Crystal & Space group & System & Theory & Remark & Result \\
\hline
cubic ordered ZnSe$_{0.25}$S$_{0.75}$ & P$\bar{4}$3m, no. 215 & point defect $\mathrm{Si_{S}}$, an ordered alloy & HSE06 & the host's gap may be too narrow & (4+/2+) level relative to the valence band maximum 0.60 eV; (4+/2+) level's depth below the conduction band minimum 2.44 eV; (2+/0) level relative to the valence band maximum 0.78 eV; (2+/0) level's depth below the conduction band minimum 2.25 eV; (0/1-) level relative to the valence band maximum 1.75 eV; (0/1-) level's depth below the conduction band minimum 1.29 eV \\
2H-MoTe$_2$ & P6$_3$/mmc, no. 194 & point defect $\mathrm{Ge_{Mo}}$ & DD-RSH-CAM & not converged with the cell's size & (1+/0) level relative to the valence band maximum 0.26 eV; (1+/0) level's depth below the conduction band minimum 0.88 eV; (0/1-) level relative to the valence band maximum 0.60 eV; (0/1-) level's depth below the conduction band minimum 0.54 eV \\